Calculations on In₆P₅Sb in P3m1, trigonal with MS-B86bl yield an average volume per atom of 27.6 Å^3/atom.
With DFT-LDA, we obtain for As₂Ga₄NP in P4̄2m, tetragonal a lowest zone-centre optic mode frequency (negative when imaginary) of 90.76 1/cm.
Measurements on MgO (Fm-3m) find a band gap of 7.8 eV (direct). With AM05, we obtain for MgO in P3m1, trigonal a calculated minimum direct energy gap of 3.603 eV.
With WC, we obtain for BaGa₂Ge₂La in P3̄m1, trigonal (remark: doubtful: it includes the strain energy of another functional's geometry) an E_form of -0.71 eV/atom.
With SevenNet-l3i5 (machine-learned potential), we obtain for V3In in Cmmm a lowest zone-centre optic mode frequency (negative when imaginary) of 51.49 1/cm.
Calculations on CuTlI4 in I-4 with TPSSh yield a calculated minimum direct energy gap of 1.052 eV.
Calculations on ordered MgSn₀.₅Si₀.₅As₂ in I4̄, tetragonal (with the lattice vectors of Cd₂SnSiAs₄) with HISS yield a calculated minimum direct energy gap of 2.206 eV.
With SCAN, we obtain for Mg6PtIn2 in P-62m an E_form of -0.46 eV/atom.
With DFT-LDA, we obtain for ordered MgS₀.₅Te₀.₅ in P3m1, trigonal (1 GPa) an average volume per atom of 26.7 Å^3/atom.
With GGA-PBEsol, we obtain for ordered CuS₀.₈Te₀.₂ in R3m, rhombohedral a density of states within about 0.2 eV of the Fermi energy of 0.755 states/eV per atom.
With GGA-PBEsol, we obtain for AlTaZr₄ in Amm2, orthorhombic an E_form of -0.11 eV/atom.
Calculations on Cs₂I₆Po in I4/m, tetragonal ((001) plane strained biaxially by +4.5%) with r2SCAN+D3(BJ)-ATM yield an average high-frequency dielectric constant of 4.310, an orientationally averaged refractive index in the long-wavelength limit of 2.076 and an extraordinary minus ordinary refractive index of 0.015.